{"formula": "1T-TiS₂", "sg": "P3̄m1, trigonal", "case": "-1% biaxial strain in the (0001) plane", "xc": "rev-vdW-DF2", "remark": "without LO-TO splitting", "ω_max(Γ) [cm^-1]": 377}
{"formula": "SiSe2", "sg": "P6222", "xc": "PBEsol", "calculated min. direct gap [eV]": 0.924}